Calculated properties

- tetragonal VAl3 (vanadium trialuminide) (#139), D0₂₂, uniaxial tension along [100], other stresses relaxed: DFT-r2SCAN (remark: run without spin, though a magnetic state lies lower at the highest stress) distance between the V-Al neighbours that the load stretches most (at 12.5% tensile strain) 2.995 Å
- SiO2 on (11-20) 4H-SiC, Si atom (bonded to 3 O at 1.61 to 1.63 Å and 1 Si at 2.49 Å; 1.4 Å from the defect's centre; 4.6 Å into the amorphous SiO2 from the interface) at an O vacancy (charge 0; 3.9 Å into the amorphous SiO2 from the interface) in a stack: DFT-HSE06 (remark: one small model of the interface) intrinsic-atomic-orbital (IAO) charge of Si (ground state) 1.39 e
- cubic BAs (boron monoarsenide) (#216), [11-2] shear on (111) at fixed hydrostatic p = 4 GPa, other σij relaxed, σ and ε taken with respect to the unsheared state at p: RPBE true shear stress (at 1.4% shear strain) 1.59 GPa, true shear stress (at 3.5% shear strain) 3.85 GPa, true shear stress (at 7% shear strain) 7.33 GPa, true shear stress (at 10.5% shear strain) 10.4 GPa, true shear stress (at 14% shear strain) 12.8 GPa, true shear stress (at 17.5% shear strain) 14.5 GPa
- an O vacancy near the interface of Si4O5N2 on Si(001), 4.7 Å into the amorphous Si4O5N2 from interface 1, total charge 0, reaction: among the atoms of Si-Si + HF, a step that breaks F-H and forms Si-H and Si-F: DFT-r2SCAN (remark: one path at one site in one model; the start is hardly a minimum; may include a change elsewhere in the stack; the reactants have a lower arrangement; not checked against measurements) energy of the initial state relative to the neutral site alone and HF in the gas 0.22 eV
- a Ga vacancy near the interface of SiO2 on the polar faces of Al0.25Ga0.75N, 3.9 Å into the Al0.25Ga0.75N from interface 2, the N face, (000-1), of Al0.25Ga0.75N against SiO2, at a site bonded to 4 N: TASK (remark: one site in one model; the same calculation in HSE06 missed its lab check) transition level above valence band of Al0.25Ga0.75N (0/-1) 1.04 eV
- Si(100)-(2×1), with one H on each dimer atom, band of the bend of SiH bonded to three Si (8 modes per cell) at the reacting site after the step Si-H* + Hf(MeCp)2Me(OMe) → Si-Hf(MeCp)2(OMe)* + CH4, 1.2 nm² cell: DFT-PBEsol (remark: not checked against measurements; the product may have lower forms) infrared intensity (per cell, field normal to the surface) 1.3 km/mol
- 4H-carborundum, Ge-Mg pair (Ge_Si–Mg_Si), at the h site of Si and the k site of Si, spin moment 1 μB in charge state -1 and 0 μB in charge state -2: HISS (remark: the pair isn't bound at some charges; from an extrapolated curve; such barriers missed their lab check, and real ones can be far lower) classical capture barrier from the configuration-coordinate curves (hole capture at charge -2) 0.78 eV
- InP (indium(III) phosphide), Mg-N pair (Mg_In–N_P), charge -1, atom: In with 1 N at 2.23 Å and 3 P at 2.59 to 2.60 Å, 2.2 Å from the defect: HSE06 ΔSCF on r2SCAN geometries (remark: such values missed their lab check, which had only other elements; one k-point can split like atoms by about 0.3 eV) core-level In 3d binding-energy shift (relative to the perfect crystal) -0.12 eV